Calculated properties

Al$_{2}$TaTi (Pmmm, No. 47), (110) face, film 6.9 angstroms in thickness | GGA-PBE | computed electronic band gap: 0.0 eV
ordered BiSbS$_{1.5}$Te$_{1.5}$ (C2/m, No. 12), free-standing 2D crystal, 1L | revTPSS | reciprocal of the direction-averaged inverse hole effective mass: 0.750 mₑ
ordered K$_{0.5}$Li$_{0.5}$TaO$_{3}$ (R3, No. 146), tantalum-site niobium (site 2 of 2), 1 out of 8 | GGA-PBE | unit-cell parameter a: 5.634 Å | lattice parameter c: 14.10 Å | mean dopant-site bond length (CN = 6): 2.008 Å | relative change in volume per atom: 0.067 %
In$_{2}$Zn (I4/mcm, No. 140), (101) face, film 8.7 angstroms in thickness | GGA-PBE | surface formation energy: 0.4 J m⁻²
indium monotelluride (Fm-3m, No. 225), (001) face, film 15.4 angstroms in thickness | GGA-PBE | workfunction: 4.3 eV
BiIn$_{2}$Ni$_{6}$Sb (Pmm2, No. 25) | GGA-PBEsol | E$_{form}$: -0.1 eV/atom
Co2Pt3Ni (C2/m) | EAM (force field) | cell volume per atom: 13 A^3/atom
GeSb$_{2}$Se$_{4}$ (R3m, No. 160) | rev-vdW-DF2 | cell volume per atom: 26 A^3/atom